compound; space group; theory; reflectivity at 450 nm [%]; reflectivity at 550 nm [%]; reflectivity at 633 nm [%]; reflectivity at 650 nm [%]
SrAg3Zn2; Cmcm; r²SCAN; 69; 72; 74; 74
NbNi4; Imma, no. 74; r²SCAN; 65; 67; 65; 65
NbCoSi; P4/nmm, no. 129; r²SCAN; 49; 51; 55; 55
Y4RuRh; I4_1/amd, no. 141; r²SCAN; 47; 42; 47; 48
Sr3Rh4Sb4; Immm; r²SCAN; 44; 47; 52; 53
Zr3NiIr2Ga2Al; Amm2, no. 38; r²SCAN; 52; 52; 53; 52
Hf2Zr3P2Te4; R-3m, no. 166; r²SCAN+rVV10; 46; 45; 46; 47
RuRh2Al8; Immm, no. 71; r²SCAN; 46; 42; 39; 39